CH3N(CH)CHCH on the Co/Si-terminated (110) surface of CoSi2; rev-vdW-DF2; q_ads (Bader) -1.36 e; ΔΦ upon adsorption (1 adsorbate per 1.21 nm²) -1.09 eV; maximum harmonic vibrational wavenumber of the adsorbate 3065 cm^-1
adsorbed CHCH2CO on Ir(100); rev-vdW-DF2; q_ads (Bader) -0.30 e; ΔΦ upon adsorption (1 adsorbate per 1.19 nm²) -0.27 eV; maximum harmonic vibrational wavenumber of the adsorbate 2951 cm^-1
RuO4 adsorbed on bare monoclinic HfO2(001), coverage 0.95 per nm², intact; r2SCAN+rVV10 (remark: the surface is metastable, as it has a lower form; a bond of the surface opens); adsorbate net charge from Bader analysis -1.16 e; adsorbate-induced shift of the vacuum level 0.07 eV
CO-precovered Mo(110) (12.5 CO per nm²) with adsorbed HCO, supercell area of 1.12 nm²; rev-vdW-DF2; q_ads (Bader) -0.99 e; work function shift upon adsorption 0.24 eV; maximum harmonic vibrational wavenumber of the adsorbate 2956 cm^-1
Ru(EtCp)(dmpd) adsorbed on Ru(10-15) precovered with 5.9 NH per nm², 1.69 nm² cell, dmpd: 2,4-dimethylpentadienyl; rev-vdW-DF2 (remark: the layer rearranges into a higher form than its reference, and a lower one may exist; the search may have missed a lower arrangement of the layer); q_ads (Bader) -0.41 e; work function shift upon adsorption -0.34 eV; maximum harmonic vibrational wavenumber of the adsorbate 3127 cm^-1
N2H4 on the bare aluminum (111) surface, intact molecule, surface coverage 0.91 nm^-2; r2SCAN+rVV10 (remark: some Bader basins are ill defined); adsorbate net charge from Bader analysis -0.09 e
SiH3Cl adsorbed on the CH3CH(CH3)O-precovered, Si-terminated C54-TiSi2(111) surface (4.4 CH3CH(CH3)O/nm²), supercell area of 1.36 nm²; rev-vdW-DF2 (remark: the surface itself rearranges; the layer rearranges into a lower form than its reference; an adsorbed state may be short-lived; the search may have missed a lower arrangement of the layer); q_ads (Bader) 0.00 e; work function shift upon adsorption -0.04 eV; maximum harmonic vibrational wavenumber of the adsorbate 2198 cm^-1
ZrCp(NMe2)3 adsorbed on a free monolayer of WSe2, intact molecule, surface coverage 0.66 nm^-2; r2SCAN+rVV10; adsorbate net charge from Bader analysis 0.00 e; adsorbate-induced shift of the vacuum level -0.16 eV
SiCl2N(CH3)2(ads) on Mo5Si3(110) with Si termination; rev-vdW-DF2; q_ads (Bader) -0.32 e; ΔΦ upon adsorption (1 adsorbate per 1.01 nm²) -0.12 eV; maximum harmonic vibrational wavenumber of the adsorbate 3045 cm^-1
Rh(cyclo[CCH2CH2CHCHCH2CH2CH]) adsorbed on Rh(100); rev-vdW-DF2; q_ads (Bader) -0.06 e; ΔΦ upon adsorption (1 adsorbate per 1.16 nm²) -1.05 eV; maximum harmonic vibrational wavenumber of the adsorbate 3022 cm^-1
ZrCl4 adsorbed on bare tetragonal SrTiO3(001), SrO-ended, coverage 0.83 per nm², intact; r2SCAN+rVV10 (remark: the real surface's reconstruction is left out; a bond of the surface opens); adsorbate net charge from Bader analysis -0.47 e; adsorbate-induced shift of the vacuum level 1.94 eV
InMe3 adsorbed on β-Si3N4(10-10) with 4.5 NH2 and 4.5 NH per nm², intact molecule, surface coverage 0.76 nm^-2; r2SCAN+rVV10; adsorbate net charge from Bader analysis -0.12 e; adsorbate-induced shift of the vacuum level 0.50 eV